C (Fd-3m), stretched equally in all directions within (111), thickness unconstrained; DFT-r2SCAN; perpendicular strain ε⊥ at an in-plane biaxial strain of 12%: -0.9 %; perpendicular strain ε⊥ at an in-plane biaxial strain of 14%: -1.0 %; perpendicular strain ε⊥ at an in-plane biaxial strain of 16%: -1.1 %; perpendicular strain ε⊥ at an in-plane biaxial strain of 18%: -1.2 %; perpendicular strain ε⊥ at an in-plane biaxial strain of 20%: -1.3 %; perpendicular strain ε⊥ at an in-plane biaxial strain of 22%: -1.4 %
MAX-phase Mo2GaC, geometry optimized at the r²SCAN level; HSE06 + Boltzmann transport with a constant mean free path (remark: not checked against measurements); Δρ⊥/ρ0 (orbital, averaged over three axes, Bλ = 100 T·nm): 0.60 %; Δρ⊥/ρ0 (orbital, averaged over three axes, Bλ = 1000 T·nm): 24 %; three-axis-averaged longitudinal orbital magnetoresistance at Bλ = 100 T·nm: 0.17 %; three-axis-averaged longitudinal orbital magnetoresistance at Bλ = 1000 T·nm: 4.3 %
rock-salt TaC, substitutional Cd impurity at the Ta site (CdTa); DFT-PBEsol (remark: not checked against measurements); triply degenerate eigenvalue of the elastic dipole tensor (> 0 for dilatation of the crystal): 8.9 eV
reaction Ru(CH3NC(CH3)NCH2)(Me-amd)* → Ru(Me-amd)* + CH3NC(CH3)NCH2* on Ru(10-11), Me-amd: N,N'-dimethylacetamidinate; harmonic transition-state theory on rev-vdW-DF2 (remark: this method missed its lab check on barriers; the barrier may be too low, as DFT didn't follow the whole path); 200 °C forward rate constant, log10(k/s⁻¹): 2.1; 300 °C forward rate constant, log10(k/s⁻¹): 4.4; 400 °C forward rate constant, log10(k/s⁻¹): 5.9; log10 of the backward rate constant in site⁻¹ s⁻¹ at 300 °C and unit coverages: 2.5
clean (110) facet of W, reaction Hf(NMe2)4 → C8H23HfN4* + H* (by C-H scission; Hf(NMe2)4 = tetrakis(dimethylamido)hafnium) at a full inhibitor layer of CF3COOH (bound by CF3COOH → C2OF3* + O* + ½ H2; 3.4 per nm²), 1.48 nm² supercell, gas pressure 10 Pa; transition-state theory on r2SCAN+rVV10 (remark: not checked against measurements; a product has no bond to the surface, and might desorb; from a constrained structure, not a true saddle; with estimated vibrations); log10 of the backward rate constant (s⁻¹) at 250 °C: 9.4
splitting of CHNH2* into NH2* and CH* on the Al3Ti(110) surface with aluminum as the outermost layer; rev-vdW-DF2; C-N bond length in the transition state (breaking bond): 2.08 angstrom; imaginary frequency of the transition state (magnitude, rigid slab): 395 cm^-1; q_Bader(ads) at the TS: -1.80 e; ΔE_ZPE‡ for the forward reaction: -0.11 eV
gas-phase dissociative electron attachment e⁻ + Hf(NMe2)(OH)3 → Hf(NMe2)(OH)2⁻ + OH; ωB97M-V//ωB97X-D3(BJ) (remark: not checked against measurements); thermochemical threshold at 0 K: 5.32 eV
CH3OH* → CH3O* + H* on Rh(211); rev-vdW-DF2 (remark: not checked against measurements); reaction energy with each species adsorbed separately: -0.51 eV